Simulation summary

missing O atom with 2 F atoms added, near the boundary of amorphous HfO2 on amorphous In2O3, at a depth of 2.0 Å in amorphous HfO2 from interface 1 by HISS (remark: one site in one model; not checked against measurements) → total energy gain from adding 2 free F atoms, charge state 0 throughout 11.14 eV
V_O+2F near the interface of a-SiO2 on a-InGaZnO4 (model 2), at a depth of 6.6 Å in amorphous InGaZnO4 from interface 1 by HISS (remark: one site in one model; not checked against measurements) → total energy gain from adding 2 free F atoms, charge state 0 throughout 10.33 eV, binding energy against dissociation into 2 free F atoms (positive = bound), at E_F = E_C of amorphous InGaZnO4 10.33 eV
an O vacancy with added 2 F near the interface of amorphous Al2O3 on amorphous In3GaZn2O8, 6.7 Å into the amorphous In3GaZn2O8 from interface 2 by HSE06 (remark: one site in one model; not checked against measurements) → total energy gain from adding 2 free F atoms, charge state 0 throughout 8.49 eV
missing O atom with 2 F atoms added, near the boundary of amorphous HfO2 on amorphous InGa3Zn2O8, at a depth of 2.0 Å in amorphous HfO2 from interface 1 by HISS (remark: one site in one model; includes a wider rearrangement of the stack; a lower structure may be missing; not checked against measurements) → total energy gain from adding 2 free F atoms, charge state +2 throughout 5.46 eV, total energy gain from adding 2 free F atoms, with the Fermi level at the top of the valence band of amorphous InGa3Zn2O8 5.46 eV, energy released on binding 2 free F atoms, for E_F at mid-gap of amorphous InGa3Zn2O8 5.46 eV, binding energy against dissociation into 2 free F atoms (positive = bound), at E_F = E_C of amorphous InGa3Zn2O8 8.56 eV